Computed values

| compound | symmetry | method | result |
|---|---|---|---|
| Ba2RhIrSn4 | No. 38 | r²SCAN | number of electrons in occupied 5s states per Sn atom 1.5; barycentre of the filled part of the Sn 5s band referenced to the Fermi energy -7.34 eV; number of electrons in occupied 5p states per Sn atom 2.9; barycentre of the filled part of the Sn 5p band referenced to the Fermi energy -2.77 eV |
| HgPoI | No. 12 | r²SCAN | E_g (r2SCAN, no SOC) 0.43 eV |
| TlInNpBr6 | No. 102 | r2SCAN+U | volume 41.5 A^3/atom |
| AgAu5Sn6 | No. 12 | r²SCAN | mean Bader basin volume V_Bader of Ag 21.8 Å³; mean Bader basin volume V_Bader of Au 24.7 Å³; mean Bader basin volume V_Bader of Sn 21.0 Å³ |
| Ag4Au3Ge | No. 71 | r²SCAN | volume 17.6 A^3/atom |
| Zn2P2Se6 | No. 12 | r2SCAN+rVV10 | elastic stiffness C11 107 GPa; elastic stiffness C12 34.8 GPa; elastic stiffness C13 6.5 GPa; elastic stiffness C22 108 GPa; elastic stiffness C23 6.5 GPa; elastic stiffness C33 34.0 GPa |
| Pd7PtAu4 | No. 2 | r²SCAN | (ρλ)_max (worst transport axis) 12.8 ×10⁻¹⁶ Ω m²; current spin polarization 30 % |
| KLiSi2O5 | No. 4 | r²SCAN | number of electrons in occupied 3p states per K atom 6.0; K 3p-band center vs. VBM (occupied states) -11.25 eV; number of electrons in occupied 3p states per Si atom 0.9; Si 3p-band center vs. VBM (occupied states) -4.45 eV; number of electrons in occupied 2p states per O atom 5.2; O 2p-band center vs. VBM (occupied states) -2.48 eV |
| Mn3NiAs2 | No. 26 | r²SCAN | formation energy per atom -0.39 eV per atom |
| Nb2SnC MAX phase | - | r²SCAN | interband imaginary permittivity ε″ at 3 eV 17; interband imaginary permittivity ε″ at 5 eV 13 |
| VCr2Pd8 | No. 12 | r²SCAN | formation energy per atom -0.19 eV per atom |
| IrPtGe6S2 | P-1 | r²SCAN | density of states at the Fermi level 0.31 per eV per atom |